First-principles data

aluminum nitride AlN, complex of Be on the Al site and Sc on the Al site (Be_Al–Sc_Al); r2SCAN meta-GGA; lowest energy found relative to the nearest-neighbour configuration for defects 4.37 Å apart in charge state -1 0.08 eV
wurtzite GaN (P63mc), C on Ga's site next to O on N's site; r2SCAN meta-GGA; lowest energy found relative to the nearest-neighbour configuration for defects 3.23 Å apart in charge state +2 1.00 eV; lowest energy found relative to the nearest-neighbour configuration for defects 3.73 Å apart in charge state +2 0.97 eV; lowest energy found relative to the nearest-neighbour configuration for defects 3.74 Å apart in charge state +2 0.99 eV; lowest energy found relative to the nearest-neighbour configuration for defects 4.54 Å apart in charge state +2 0.97 eV
monoclinic HfO2 (P21/c), complex of Ta on the Hf site and Y on the Hf site (Ta_Hf–Y_Hf); r2SCAN meta-GGA; lowest energy found relative to the nearest-neighbour configuration for defects 4.54 Å apart in charge state 0 0.16 eV